Simulation summary

InGaZnO4 with an amorphous structure, O atom (bonded to 2 In and 1 Ga; 3.09 Å from the defect) at an O vacancy holding one H (charge +1; as H on metal; the missing O was bonded to 3 In and 1 Zn; nearest metals Zn at 1.8 Å, In at 2.2 Å, In at 2.3 Å, In at 2.5 Å and Zn at 3.0 Å)
functional: r²SCAN
remark: not checked against measurements; a learned potential made the glass; without the cell's charged background, about 0.2 eV higher per unit of positive charge; with the core hole its sign may differ
initial-state chemical shift of the O 1s binding energy from its mean in the defect-free film: 0.20 eV
defect-induced initial-state shift in the O 1s binding energy of the same atom: 0.30 eV